## perovskite BaTiO3 with 2 Er substituting for Ti and 1 O vacancy per 8 formula units, most stable configuration found, fully relaxed, P1 symmetry, pseudocubic a ≤ b ≤ c
LDA results
remark: not checked against measurements
unit-cell dimension a: 4.028 angstrom
lattice parameter b: 4.032 angstrom
lattice constant c: 4.067 angstrom
formula-unit volume: 66.04 Å^3
mean interoctahedral B–X–B bond angle: 170.5 °
maximum absolute deviation of the lattice angles α, β, γ from 90°: 0.2 °

## F-43m GaP host with tin incorporated at 3.12% of the gallium lattice positions (7.7×10²⁰ cm⁻³), regularly spaced neutral dopants, constrained to the pristine r2SCAN cell, no SO coupling
HSE06 on r²SCAN geometries results
remark: not checked against measurements
number of delocalised electrons contributed per dopant: 1
computed EC − EV of the undoped host: 2.262 eV

## corundum (Al2O3), Al self-interstitial, spin state with total moment 0 μB for defect charge -1 and 1 μB for defect charge -2, metastable form of the defect at charge -1
HISS results
remark: a lower electronic state was found; from an extrapolated curve; such values missed their lab check
relaxation energy in charge state -2, from the equilibrium geometry of charge state -1: 2.76 eV
HR factor, q = -2, starting at the q = -1 geometry: 49

## Si0.5Ge0.5(100)-(2×1), with one Cl on each dimer atom, C atom (in C4H10AlO; bonded to 3 H and C; one of 2 alike) of reacted AlMe2(OiPr) (split into C4H10AlClO (with Cl from the slab, with no bond to the surface) and CH3 (on Ge)), coverage 0.82 per nm²
PBEsol ΔSCF on r²SCAN+rVV10 geometries results
remark: its lab check passed, but had no case like this; one random arrangement of the alloy; other products may be lower
BE(C 1s) relative to E_vac of the surface prior to adsorption (single-line experimental calibration): 289.50 eV

## freestanding Hf0.5Zr0.5O2 membrane with (111) faces and 10 cation layers, derived from the polar oIII polymorph (Pca2_1), polarization along the c axis, alternating Hf/Zr layers, bare surfaces
one-shot HSE06 on r²SCAN+rVV10 orbitals and geometries results
remark: this method missed its lab check; the k-mesh can miss a band edge
ionisation energy I from bulk Ev at the surface with positive bound charge: 6.07 eV
ionisation potential from the bulk valence band maximum at the negatively polarised face: 10.04 eV

## 4H-SiC in P63mc, Cl on C's site next to interstitial F, 4H polytype, charge -1, spin 1/2, on the hexagonal site of C, about C1 symmetry, nucleus: F with 1 Si at 1.77 Å, part of the defect, 2.84 Å from the atom with the most spin
DD-PBE0 on HSE06 geometries results
Fermi contact hyperfine constant for ¹⁹F: -2.39 MHz
anisotropic ¹⁹F hyperfine constant b (A∥ = a + 2b): 1.23 MHz
spin density integrated over the atom's Voronoi cell: 0.004 electrons

## solid Ir(C10H16)(C5Me5) (C10H16 has SMILES CC1=C(C)C(C)C(C)=C1C), molecular crystal, space group Pbca, 8 formula units per primitive cell, hypothetical packing copied from the Rh analogue
PBE0-D4//rev-vdW-DF2 results
remark: the same calculation in rev-vdW-DF2 missed its lab check on differences between like compounds
electronic sublimation energy (no vibrational corrections): 92.0 kJ/mol
latent heat of sublimation at 298 K, estimated by subtracting 2RT from the static energy: 87.1 kJ/mol
D4 dispersion correction to the static sublimation energy: 107.1 kJ/mol

## cyclo[CH2CH2CH2CH2CHCH](ads) → cyclo[CH2CH2CH2CHCHCH](ads) + H(ads) on Si/Ti-terminated TiSi2(131) (C54 structure, axes a < b < c)
harmonic transition-state theory on RPBE//rev-vdW-DF2 results
log10 k_fwd (s⁻¹) at 200 °C: 7.7
log10 k_fwd (s⁻¹) at 300 °C: 8.7
log10 k_fwd (s⁻¹) at 400 °C: 9.4
base-10 logarithm of the per-site reverse rate constant in s⁻¹ at 300 °C and unit coverages: 9.9
log10 of the reactive sticking probability at 300 °C: -9.3